crystal, symmetry, system, theory, remark, electron affinity [eV]
tetragonal caesium silver bismuth chloride (Cs2AgBiCl6), I4/m, "(100) surface plane, 7.5 Å slab", DFT-r2SCAN, -, 3.50
magnesium scandium manganese sulfide (Mg2Sc2MnS6), -, "thin film exposing the (110) face, about 10 Å thick, orientation given in the ordered crystal's axes, with tellurium in place of the outermost sulfur", DFT-HSE06, -, 3.96
(100)-oriented tetragonal ordered Mg0.25Zn0.75O surface, I4/mmm, 8.5 Å slab, DFT-r2SCAN, -, 3.25
Rb2AgAuH6, I4/mmm, "(100) surface, 8.7 Å film", DFT-PBEsol, -, 2.39
RhSbS, P213, "(001) surface, 6.0 Å film", DFT-PBEsol, -, 4.52
(001)-oriented monoclinic Cs2HfCl4Br2 surface, C2/m, 12.2 Å slab, DFT-HSE06, -, 2.19
(100)-oriented tetragonal Sr2CuGe2O7 surface, P-421m, 12.4 Å slab, r²SCAN+D3(BJ), -, 3.72
ThS2, Fm-3m, "(111) surface, 11.4 Å film", DFT-r2SCAN, -, 3.54
MoO2, Fm-3m, "(311) surface, 8.9 Å film", r²SCAN+D3(BJ)-ATM, -, 4.05
(110)-oriented monoclinic Bi2Si2O7 surface, C2/m, 16.7 Å slab, DFT-HSE06, -, 3.40
HgSbAs, P3m1, "(11-20) surface, 4.0 Å film", r²SCAN+SOC, -, 4.41
CsZnInCl6, P312, "(11-20) surface, 12.9 Å film", DFT (LDA), -, 4.17
(11-20)-oriented rhombohedral ordered Ga0.6Al0.4P0.4Sb0.6 surface, R3m, 4.1 Å slab, DFT-HSE06, -, 3.48
LaSbO4, C2/c, "(001) surface, 4.1 Å film", optB88-vdW, -, 3.29
MgSnSi2O6, -, nanosheet, DFT-r2SCAN, doubtful, 0.58
(010)-oriented monoclinic CuBSSe surface, Cc, 7.2 Å slab, BEEF-vdW, -, 4.07
(11-20)-oriented rhombohedral HgGa4Sb4Te surface, R3m, 6.5 Å slab, DFT (LDA), -, 4.69
RbK2NbO4, I-42m, "(100) surface, 14.8 Å film", DFT-PBEsol, -, 2.19
(100)-oriented tetragonal BaAlSiF surface, P4/nmm, 12.6 Å slab, SCAN+rVV10, -, 3.25
rhombohedral gallium tin telluride (GaSnTe), R-3m, "nanosheet, 1 ML", HSE12, doubtful, 4.38
Sr2NiO3Cl, -, "thin film exposing the (100) face, roughly 8 Å in thickness, outermost Ni sites occupied by Mn", HSE12, -, 4.25
(100)-oriented orthorhombic Ga5NAs4 surface, Imm2, 5.8 Å slab, r²SCAN+SOC, -, 4.52
(11-20)-oriented trigonal GaB3N3P surface, P3m1, 4.3 Å slab, DFT-r2SCAN, -, 4.43
(11-20)-oriented hexagonal ordered BaAgAs0.5Sb0.5 surface, P-6m2, 7.0 Å slab, DFT-r2SCAN, -, 3.44
Sr4O3F2, C2/m, "(010) surface, 7.2 Å film", DFT-r2SCAN, -, 1.12
monoclinic strontium tin oxide (Sr2Sn3O8), C2/m, "(110) surface plane, 5.6 Å slab", r²SCAN+D3(BJ)-ATM, -, 2.98
monoclinic PVS4, C2/m, "nanosheet, 1 ML", r²SCAN+D3(BJ), doubtful, 5.72
trigonal cesium lithium chromium bromide (Cs2LiCrBr6), P-3m1, "(11-20) surface plane, 11.2 Å slab", BLYP, -, 4.20
Pt2Se3Te, C2/m, "sheet, 3 layers", mTASK, -, 4.18
Rb2VF2Br4, I4/mmm, "(101) surface, 11.6 Å film", DFT-HSE06, -, 4.68
(11-20)-oriented rhombohedral ZnGa4As4S surface, R3m, 7.9 Å slab, HISS+SOC, -, 3.73
(100)-oriented orthorhombic Bi2SSe2 surface, Pnma, 11.5 Å slab, TASK, -, 3.67